Computed values

Calculations on MnCdZnO3 in No. 164 (on the lattice of MgCdZnO3) with r2SCAN+rVV10 yield a mean density of states in a window of roughly ±0.4 eV centred on E_F of 0.222 states/eV per atom, a spin polarization near the Fermi level of 97.77 % and a maximum local spin moment of 4.347 μ_B.